| crystal | space group | case | functional | remark | CQ(⁹³Nb) [MHz] |
|---|---|---|---|---|---|
| monoclinic HfO2 | P21/c | Nb on Hf's site next to Si on Hf's site, charge -2, spin 1/2, about C1 symmetry, nucleus: Nb with 7 O at 2.09 to 2.30 Å, part of the defect and with the most spin | PBEsol on HSE06 geometries | not checked against measurements; may be spin-contaminated | -37.0 |